the gas-phase dissociation TiF(NH3) → Ti(NH3) + F was studied in B2GP-PLYP-D3(BJ)//ωB97X-D3(BJ) (remark: not checked against measurements; a ground state's spin is unsure), where its ΔE_diss(0 K) equals 6.04 eV.

Within HSE06 hybrid DFT, interstitial O near the interface of amorphous HfO2 on amorphous In3GaZn2O8 (1.0 Å into the amorphous HfO2 from interface 1, bonded to 1 In + 2 O at charge +2, bonded to 1 Hf + 1 In + 1 Zn at charge -2) (remark: one site in one model) is found to have a total spin magnetisation in charge state -1 of 1 Bohr magnetons, a d(O–Zn), shortest bond of the O atom, q = -1 of 2.063 Å, a Q(O) from IAO analysis, charge state -1 of -0.70 e and a peak single-atom spin from Hirshfeld population analysis, on O, in the -1 charge state of 0.60 Bohr magnetons.

Within DFT-LDA, wz-GaN:Mg,Si with 4.17% Mg and 4.17% Si as percentages of all cation sites (zero external stress, random alloy modelled by one Ga44Mg2Si2N48 SQS, no domain walls) (remark: the same calculation in r2SCAN+rVV10 missed its lab check) is found to have a d33 of 2.9 pm/V, a d31 of -1.5 pm/V, a d15 of -3.5 pm/V and an effective d33,f of a film clamped by its substrate, along c of 2.11 pm/V.

Within B2GP-PLYP-D3(BJ)//ωB97X-D3(BJ), the gas-phase DEA reaction MoSF4 + e⁻ → MoSF3 + F⁻ (remark: not checked against measurements) is found to have a thermodynamic energy threshold E_thr at 0 K of 1.24 eV.